Computed values

## tetragonal MgRh4ZnGa2 (space group P4/mmm), neutral Ga vacancy (site 2 of 2), 32-atom cell, from the pure elements
DFT (PBEsol) results
energy of formation: 4.5 eV

## rhombohedral TiP2S6 (space group R3), neutral S vacancy (site 1 of 2), 36-atom cell, from the pure elements
HSE06+D3(BJ) results
remark: doubtful: it includes the strain energy of another functional's geometry
energy of formation: 1.8 eV

## trigonal Hf4Se7Te (space group P3m1), neutral interstitial Te, 36-atom cell, from the pure elements
PET-OMAD-S (machine-learned potential) results
remark: doubtful: it includes the strain energy of another functional's geometry
energy of formation: 1.9 eV

## cubic Y2Ni2O7 (space group Fd-3m), neutral Y vacancy, 44-atom cell, from the pure elements
optPBE-vdW results
remark: doubtful: it includes the strain energy of another functional's geometry
energy of formation: 12.9 eV

## tetragonal La2Ni4GeP3 (space group P4mm), neutral La vacancy (next to 4 Ge, 4 La, 8 Ni and 6 P), 30-atom cell, from the pure elements
DFT (PBEsol) results
energy of formation: 4.5 eV

## tetragonal PdAu12Ag3 (space group P4/mmm), neutral antisite Ag on the Au sublattice (site 4 of 5), 32-atom cell, from the pure elements
SCAN results
remark: doubtful: it includes the strain energy of another functional's geometry
energy of formation: -0.1 eV

## monoclinic Mg2HgZn3S6 (space group Cm), neutral S vacancy (next to 1 Hg, 2 Mg and 1 Zn), 36-atom cell, from the pure elements
DFT (PBEsol) results
energy of formation: 2.3 eV

## tetragonal Sr2InRh3Sn4 (space group P-4m2), neutral Sn vacancy (site 2 of 3), 30-atom cell, from the pure elements
HSE06 hybrid DFT results
remark: doubtful: it includes the strain energy of another functional's geometry
energy of formation: 2.4 eV

## rhombohedral Hf2Zr2CN3 (space group R-3m), neutral Hf vacancy, 32-atom cell, from the pure elements
DFT (PBEsol) results
remark: doubtful
energy of formation: 3.1 eV

## trigonal Zr6Al2P (space group P31m), neutral antisite Zr on the Al sublattice, 54-atom cell, from the pure elements
PET-OMat-S (machine-learned potential) results
energy of formation: 1.5 eV

## monoclinic SiGe (space group C2), neutral Ge vacancy (site 3 of 3), 30-atom cell, Ge-rich
PET-OMat-S (machine-learned potential) results
energy of formation: 3.0 eV

## trigonal LaCuGa (space group P31m), neutral Ga vacancy, 27-atom cell, from the pure elements
PET-OMat-S (machine-learned potential) results
energy of formation: 1.6 eV

## GdMnGe2O7 (space group Cmme), neutral Ar interstitial, 44-atom cell, from the pure elements
DFT (PBEsol) results
energy of formation: 5.2 eV

## orthorhombic TiNbW2N4 (space group Pmm2), neutral W vacancy (site 1 of 2), 32-atom cell, from the pure elements
DFT (PBEsol) results
energy of formation: 0.2 eV

## tetragonal Sr3Ni4Sb4 (space group I-42m), neutral antisite Sb on the Ni sublattice, 33-atom cell, from the pure elements
DFT (PBEsol) results
energy of formation: 1.2 eV

## rhombohedral Y8Si3Te3Se (space group R-3m), neutral Y vacancy (6-fold site), 30-atom cell, from the pure elements
DFT (PBEsol) results
energy of formation: 4.4 eV

## hexagonal Zr5AlSb3 (space group P6_3/mcm), neutral antisite Sb on the Al sublattice, 36-atom cell, from the pure elements
PET-OMat-S (machine-learned potential) results
energy of formation: 0.0 eV

## orthorhombic Mg14GaSn (space group Amm2), neutral Mg vacancy (site 7 of 7), 32-atom cell, from the pure elements
r2SCAN meta-GGA results
energy of formation: 0.7 eV

## trigonal Cd2HgSeTe2 (space group P3m1), neutral interstitial H atom, 36-atom cell, from the pure elements
HSE06 hybrid DFT results
remark: doubtful: it includes the strain energy of another functional's geometry
energy of formation: 1.9 eV

## trigonal Nb3AlC2N2 (space group P3m1), neutral N vacancy (next to 3 Al and 1 Nb), 32-atom cell, from the pure elements
OFR2 results
remark: doubtful: it includes the strain energy of another functional's geometry
energy of formation: 4.0 eV

## monoclinic La2NiAg (space group P2_1/m), neutral interstitial La, 32-atom cell, from the pure elements
r2SCAN meta-GGA results
energy of formation: 1.4 eV

## hexagonal Mg15Si (space group P-6m2), neutral interstitial N atom, 48-atom cell, Si-rich
TM results
remark: doubtful: it includes the strain energy of another functional's geometry
energy of formation: -1.4 eV

## hexagonal BaPd2Cu3 (space group P6/mmm), neutral Cu vacancy, 36-atom cell, from the pure elements
r2SCAN meta-GGA results
energy of formation: 0.9 eV

## monoclinic Hf3TiC2N2 (space group C2/m), neutral C vacancy (next to 6 Hf), 48-atom cell, from the pure elements
HSE06 hybrid DFT results
remark: doubtful: it includes the strain energy of another functional's geometry
energy of formation: 1.2 eV